rev-vdW-DF2 predicts that CoCp(CO)2 adsorbed on Si-terminated CoSi2(111) has a ΔZPE of adsorption of 0.01 eV, a q_ads (Bader) of -0.21 e, a work function change upon adsorption at one adsorbate per 1.49 nm² of -0.77 eV and a highest harmonic vibrational frequency of the adsorbate of 3161 1/cm.